Task: estimate the r2SCAN meta-GGA result for a Ge-on-N substitution in β-trisilicon tetranitride (charge -1, on the N site with 3 Si at 1.73 to 1.74 Å, atom: N with 3 Si at 1.69 to 1.77 Å, 2.8 Å from the defect).
Answer: ground-state Bader charge of N -2.33 e and N Bader charge variation ΔQ with respect to the perfect lattice 0.00 e

Q: What does r²SCAN on r²SCAN+rVV10 geometries give for an N atom (bonded to 3 H, and to Al of the surface; donating an H bond to N) of intact adsorbed NH3 on clean AlN(10-10) slab (at a coverage of 1.08/nm²)?
A: The Bader charge on N in the ground state is -1.44 e, the Bader charge of N with the core hole (hole charge included) is -1.35 e and the Bader electrons gained by the adsorbate upon core-hole creation (overestimates the charge transfer) is 0.22.

Q: What does r²SCAN on r²SCAN+rVV10 geometries give for an N atom (in C4H13N2Sn; bonded to 2 C and Sn; accepting an H bond from O; one of 2 alike) of the adsorbed product of the step O-Sn(NMe2)3* → O-SnH(NMe2)2* + MeN=CH2 (earlier: Sn(NMe2)4 binds at O-H and loses NMe2 as HNMe2) on low-cristobalite SiO₂ (101) facet terminated by single silanols at 4.9/nm² (at a coverage of 0.61/nm²) (remark: the product may have lower forms)?
A: The Bader charge on N in the ground state is -1.22 e, the Bader charge of N with the core hole (hole charge included) is -1.17 e, the Bader electrons gained by the adsorbate upon core-hole creation (overestimates the charge transfer) is 0.14 and the initial-state ΔBE(N 1s) range across like atoms (max − min) is 0.21 eV.